orthorhombic calcium titanate, Cu incorporated on the Ca sublattice, 1 in every 8 substituted by r2SCAN meta-GGA => lattice parameter a 5.483 Å, b 7.588 Å, length of lattice vector c 5.341 Å, average distance from the dopant site to its 8 nearest neighbors 2.507 Å, volume change per atom -0.274 %
Ca2CdI6 in C2/m, #12, ultrathin sheet, 3-layer-thick film by HISS => calculated energy band gap 4.06 eV
Sc6RuP2 in P-62m, #189 by DFT (PBEsol) => heat of formation -0.87 eV per atom
Ti3Ga5 in Pmmm, #47, W incorporated on the Ti sublattice (next to 8 Ga and 4 Ti), 1 in every 12 substituted by DFT (PBEsol) => energy of substitution 1.26 eV
Ni2Zr2Ge3 in Cmcm by HISS => electronic DOS in a window of about ±0.4 eV centered on the Fermi energy 0.279 states/eV per atom
Cr2As in P4/nmm, (100) surface, 5.2 Å film by DFT (PBEsol) (remark: doubtful) => γ_surf 2.07 J m-2
ordered HgS0.5Te0.5 in I-42d, #122, (110) facet, 6.6 Å thin film by DFT (PBEsol) => calculated lowest direct bandgap 0.804 eV
Al6C3N2 in R-3m, #166 by optB88-vdW => calculated energy separation between the highest filled and lowest empty states 0.026 eV